1. GaN, aluminum–nitrogen complex (Al_Ga–N_i), charge 0, spin 1/2, about C1 symmetry, nucleus: Ga with 4 N at 1.91 to 1.95 Å, 2.49 Å from the atom with the most spin: PBEsol on HSE06 geometries CQ(⁶⁹Ga) 31.6 MHz, atomic spin population (Voronoi partitioning) 0.036 electrons
2. bixbyite In2O3 (Ia-3), gallium–vacancy complex (Ga_In–V_In), charge 0, spin 1/2, on the In site with 6 O at a mean 2.19 Å and the In site with 6 O at a mean 2.19 Å, about C1 symmetry, nucleus: Ga with 5 O at 1.88 to 2.12 Å, part of the defect, 3.3 Å from the atom with the most spin: r2SCAN on HSE06 geometries CQ(⁶⁹Ga) -14.0 MHz, atomic spin population (Voronoi partitioning) 0.000 electrons
3. beta-Ga2O3, arsenic dopant on an oxygen site (As_O), charge +2, spin 1/2, on the O site with 3 Ga at a mean 1.91 Å, about C1 symmetry, nucleus: Ga with 4 O at 1.82 to 1.89 Å, 3.06 Å from the atom with the most spin: r2SCAN on HSE06 geometries (remark: this charge is never the stable one) CQ(⁶⁹Ga) 14.9 MHz, atomic spin population (Voronoi partitioning) 0.003 electrons
4. ZnGaInO4 (P2/m), gallium–vacancy complex (Ga_Zn–V_In), Ga and Zn ordered in rows, charge -1, spin 1/2, on the In site with 6 O at a mean 2.19 Å, about Cs symmetry, nucleus: Ga with 5 O at 1.87 to 2.17 Å, 3.7 Å from the atom with the most spin, mean of 2 alike: DD-PBE0 on HSE06 geometries CQ(⁶⁹Ga) 9.76 MHz, atomic spin population (Voronoi partitioning) -0.001 electrons